- Fe2GeSiY (I4mm), +0.75% biaxial strain in the (001) plane: HSE06 (remark: doubtful: the run may have ended in a false, metastable or unconverged electronic or spin state) net magnetization 0.52 μB per atom
- F6PdRu (R-3): PBEsol (remark: doubtful: two programs disagree under PBEsol) net magnetization 0.00 μB per atom